When RuCo [R-3m] is calculated with r2SCAN meta-GGA, the net spin moment is 1.17 μ_B/atom.